Computed values

| formula | symmetry | theory | computed E_g^dir [eV] |
|---|---|---|---|
| boron subphosphide | R-3m | DFT-HSE06 | 3.484 |